[the study of a defect (r²SCAN, against HSE06's band edges, with one trapped carrier's self-interaction removed)] ZrMoO5 (C2/c), interstitial Mg: E_f(defect) at EF = (EV + EC)/2 for the most favorable chemical potentials = -0.83 eV, interstitial E_f at EF = Eg/2 (elemental chemical potential) = -5.94 eV
[the study of a defect (r²SCAN, against HSE06's band edges)] zinc gallium aluminum oxide (ZnGaAlO4) (Imma), Ag at the Zn position (AgZn): E_f(defect) at EF = (EV + EC)/2 for the most favorable chemical potentials = 2.09 eV